Simulation summary

crystal  symmetry  system  functional  remark  result
beta-gallium sesquioxide  C2/m  Zn at an interstitial site (Zn(i))  HSE06  a further charge may be stable; a lower state may be missing; this method missed its lab check  highest thermodynamically stable charge state 2 e; lowest stable net charge 0.00 e
aluminium  Fm-3m  (111) cleavage through a layer of interstitial O, Γ_O = 3.63 nm⁻² (1 per 4 primitive 2D cells), cell charge q = 0, cleaved between atomic planes spaced by 2.30 Å  RPBE on rescaled r2SCAN geometries  not checked against measurements  relaxed ΔW_sep per O atom (bulk-to-surface E_seg, negative if embrittling) -1.05 eV; change in relaxed work of separation ΔW_sep/W_sep,0 relative to the pure crystal -38.7 %; relaxed W_sep (total for the two surfaces) 0.927 J/m^2
Al3 Pd5  Pbam  r2SCAN cell and atomic positions, with b > a > c  LAK + Boltzmann transport with a constant mean free path  the same calculation in r2SCAN missed its lab check  apparent carrier concentration from the magnitude of the mean Hall coefficient at 295 K 1.58 ×10²² cm⁻³; Hall mobility at 295 K divided by the mean free path in nm 2.27 cm2/V·s
RP Ca2HfO4  -  stress-free, space group Pbca  r2SCAN+rVV10  not checked against measurements  effective number of neighbours coordinating hafnium 6; maximum atomic displacement of Hf relative to its ideal position 0.00 Å; maximum atomic displacement of O relative to its ideal position 0.61 Å
ZB indium monophosphide  -  vacancy–vacancy defect pair (VP–VIn), charge +1, spin 1/2, about Cs symmetry, nucleus: P with 3 In at 2.51 to 2.53 Å, 3.98 Å from the atom with the most spin, mean of 2 alike  r2SCAN on HSE06 geometries  the isotropic part lacks core polarization  ³¹P Fermi contact hyperfine constant 80.6 MHz; b(³¹P) (A∥ = a + 2b) 9.75 MHz
rocksalt-structured Al0.67Sc0.33N with substitutional Lu at a cation fraction of 4.17%  -  cell and ions relaxed to zero stress, single Al30Sc16Lu2N48 SQS cell  r2SCAN+rVV10  not checked against measurements  a lattice parameter 4.248 Å
OH-terminated amorphous SiO2 (4.1 OH nm⁻²)  -  reaction O-H* + HfCp(NMe2)3 → O-Hf(C5H5)(NMe2)2* + HNMe2 (HfCp(NMe2)3 = (cyclopentadienyl)tris(dimethylamido)hafnium) at a full inhibitor layer of acetic acid (bound by AcOH + OH* → C2H3O2* + H2O; 3.4 per nm²), surface cell area 1.45 nm²  r2SCAN+rVV10  an unconfirmed saddle; one patch of a glass that a learned potential made; the slab has a lower form  Bader charge of the reacting O atom at the transition state -1.60 e; Bader charge of the reacting H atom at the transition state 0.43 e; Bader charge of the reacting Hf atom at the transition state 2.46 e; Bader charge of the reacting N atom at the transition state -1.12 e
heavily Ge-doped 4H-SiC (P6_3mc) with 2.78% substitution on the C sublattice (1.3×10²¹ cm⁻³)  -  periodically repeated neutral dopants, k site coordinated by 4 Si, r2SCAN lattice constants of the pristine host, site symmetry 3m, no SOC  TASK on r2SCAN geometries  not checked against measurements; another form is close in energy, and other methods may prefer it  number of free carriers per dopant atom in the host bands 0.00
an isolated pair of neutral Se and Tl atoms  -  lowest electronic state found, classical scattering by the repulsive part of the potential, by centre-of-mass energy  scalar-relativistic CCSD(T)  not checked against measurements  cross section for momentum transfer at an energy of 100 eV 5.06 Å²; cross section for momentum transfer at an energy of 300 eV 3.30 Å²; cross section for momentum transfer at an energy of 1000 eV 1.89 Å²; cross section for momentum transfer at an energy of 3000 eV 1.04 Å²
pristine Cu(111)  -  reaction OctSH → SH* + C8H17* (OctSH = 1-octanethiol), surface cell area 1.48 nm²  r2SCAN+rVV10  -  dTS(C–S) of the bond cleaved in the reaction 2.70 Å; lower bound on the magnitude of the imaginary vibrational frequency at the transition state 125 1/cm
niobium(II) sulfide  P-6m2  monocrystalline with (11-20) top facet, current flow along [0001], zero surface specularity  r2SCAN + a Boltzmann size-effect model  not checked against measurements; its bulk resistivity comes from a calculation that missed its lab check  thin-film resistivity at 295 K and 5 nm thickness 17.7 uOhm cm; thin-film resistivity at 295 K and 10 nm thickness 15.2 uOhm cm; thin-film resistivity at 295 K and 20 nm thickness 14.0 uOhm cm
diamond cubic Si  Fd-3m  interstitial C next to interstitial H, charge 0, spin 1/2, about C1 symmetry, nucleus: C with 1 H at 1.10 Å and 3 Si at 1.84 to 1.91 Å, part of the defect, 1.84 Å from the atom with the most spin  DD-PBE0 on HSE06 geometries  rough, as it's sensitive to the k-mesh  A_iso(¹³C) 5.31 MHz; ¹³C anisotropic hyperfine parameter b (A∥ = a + 2b) 1.89 MHz
bare Ru(0001)  -  C atom (bonded to 3 H and C) of intact adsorbed EtSH, coverage 0.99 per nm²  RPBE ΔSCF on r2SCAN+rVV10 geometries  its lab check passed, but had no case like this; at best metastable, as a reacted form is lower  binding energy Eb of the carbon 1s level with respect to the Fermi energy after calibration to one experimental line 285.18 eV
clean (100) surface of TiN  -  WCl5 adsorbed on a full inhibitor layer of acetylacetone (enol) (bound by Hacac → C5H7O2* + ½ H2; 3.4 per nm²), less one molecule per cell,, surface cell area 1.78 nm²  transition-state theory on optB88-vdW//r2SCAN+rVV10  not checked against measurements; with estimated vibrations  Arrhenius activation energy Ea,des for desorption of the intact molecule, T = 400 °C 2.48 eV; log10 of the rate coefficient for molecular desorption in s⁻¹ at 250 °C -4.3; log10 of the rate coefficient for molecular desorption in s⁻¹ at 400 °C 1.0; log10 of the rate coefficient for molecular desorption in s⁻¹ at 550 °C 4.4
amorphous 10:1:1 indium-gallium-zinc oxide  -  O atom (bonded to 3 In; 1.92 Å from the defect) at interstitial H (charge -1; as a hydroxyl; nearest metals Ga at 2.4 Å, In at 2.8 Å, In at 3.0 Å, In at 3.1 Å and In at 3.1 Å)  LAK on r2SCAN geometries  such values missed their lab check; a learned potential made the glass; metals trap two of the electrons, and in HSE06 such forms are almost never as stable as charge +1; includes a lasting rearrangement of the glass  ¹⁷O C_Q 3.41 MHz
Ag single atom on defective free-standing 1H-WS2 monolayer with one missing W atom  -  -  RPBE on r2SCAN+rVV10 geometries  not checked against measurements; leaving the opening costs more  through-plane migration barrier across the sheet from the landing site 0.02 eV